Calculated properties

## BiTa₃O₉(102̄) slab in P2₁/m, terminated by 2 O, with 2 O and O beneath, from the bulk band edges
r²SCAN results
VBM depth below vacuum: 7.39 eV

## zircon-type ZrSiO₄, P(Si)–v(Si)
HSE06 results
remark: P_Si–v_Si can rearrange into a lower defect; shallow levels aren't counted
q_min (most negative stable charge): -3 e

## SrIn₂S₄ in Fddd, Sᵢ
HSE06 results
(0/+2) charge transition level above the VBM: 0.85 eV
(0/+2) charge transition level below the CBM: 2.37 eV
(-2/0) charge transition level above the VBM: 2.25 eV
(-2/0) charge transition level below the CBM: 0.97 eV

## CuAu-ordered Ga₂AsP, v(P), in the growth that favours it most
r2SCAN with HSE06 band edges results
remark: further charges may be stable
defect formation energy at mid-gap: 2.83 eV

## NiPt5 in Cmmm, (001) surface, ending in NiPt2 over 3 Pt
r²SCAN results
vacuum work function: 5.43 eV

## Zr₂FeNiIr₂Al₂(001) slab in P4̄m2, terminated by half a plane of NiIr, with ZrAl beneath
r²SCAN results
γ_surf: 2.33 J/m²

## In₄GeS₄ in Pa3̄, v(S)×, site 8c at 0.42 0.42 0.42, S-rich
r²SCAN results
formation energy before geometry optimization: 2.91 eV
change in net magnetic moment: 0.0 μB

## Sr₂CuAgAs₂(112̄4) slab in P6̄m2, Sr₂CuAgAs₂-terminated, with Sr₂CuAgAs₂ beneath, from the bulk band edges
r²SCAN results
electron affinity: 2.84 eV

## ScGa₇N₈ in Cm, Mg(Sc)
HSE06 results
remark: further charges may be stable
zero-phonon line for electron capture in charge state 0: 2.89 eV
E_rel (e⁻ capture at q = 0): 0.52 eV
avg. phonon energy (e⁻ capture at q = 0): 61 meV
lower bound to the Huang-Rhys S factor for electron capture at a centre in charge state 0: 8.5
classical barrier height Eb for radiationless electron capture at defect charge 0: 2.72 eV
PL peak position for radiative electron capture by the 0 charge state: 2.37 eV

## Ba3HfF10 in Cmcm, interstitial H
DD-RSH-CAM results
(-1/+1) charge transition level above the VBM: 8.65 eV
(-1/+1) charge transition level below the CBM: 3.91 eV

## GaSBr in Pca2₁
r2SCAN+rVV10 results
V/N: 26.0 A^3/atom

## Mg₂Cd₂Te₃Se(111̄) slab in C2, Mg-terminated, with Te beneath, from the bulk band edges
HSE06 results
VBM depth below vacuum: 6.10 eV

## GeAs2Te4 in R-3m, (10-110) surface, ending in Te over As
r2SCAN+rVV10 results
computed surface gap: 0.25 eV

## ZnSiP₁.₇₈₁As₀.₂₁₉ in I4̄2d, chemically disordered alloy
HSE06 results
band gap from the valence band maximum to the conduction band edge near k = (0.07, 0, 1): 2.14 eV

## HfTi₇N₈ in Fm3̄m, dilute O(N)
r²SCAN results
solution energy at the solubility limit: 0.57 eV
relaxation volume ΔV_rel: 1.2 Å³ per solute atom

## InS(110) slab in Pnnm, S-terminated, with S and In beneath, from the bulk band edges
r²SCAN results
VBM depth below vacuum: 6.02 eV

## perovskite LaLuO₃(001) slab, terminated by 2 O, with O beneath
r²SCAN results
perpendicular relaxation of the outermost oxygen atoms away from the slab's central plane: -0.35 Å

## rutile SnO₂, migration of the S interstitial, +2 charge state
RPA+ on HSE06's orbitals results
remark: this method missed its lab check
ΔEm ([0 0 1] direction): 1.29 eV

## Cu3Au-type TiPt₃(110) slab, terminated by half a plane of TiPt, with 2 Pt beneath
r²SCAN results
direction-averaged surface stress (tensile positive): 3.4 N/m

## Cu₂CdGeTe₂Se₂ in C2, F(Se), in the growth that favours it most
r2SCAN+rVV10 with HSE06 band edges results
formation energy at the VBM for charge state +1: 1.18 eV
formation energy at the VBM for charge state -1: 1.92 eV

## Sr₁.₁₂₅Ba₁.₈₇₅GeO in Pnma, chemically disordered alloy
r2SCAN+rVV10 results
V/N: 28.6 A^3/atom

## stannite Cu₂ZnGeS₄ in I4̄2m, Al(Zn), in the growth that favours it most
r2SCAN with HSE06 band edges results
defect formation energy at mid-gap: 0.65 eV

## FeGe₂(111) slab in Fm3̄m, Ge-terminated, with Fe beneath
r²SCAN results
m_loc of the uppermost Fe sites: 2.46 μB

## YInO₃(001) slab in Pnma, O-terminated, with 2 O and Y beneath
r²SCAN results
energy of the lowest unoccupied surface state below the CBM: 1.02 eV
direction-averaged surface stress (tensile positive): 4.6 N/m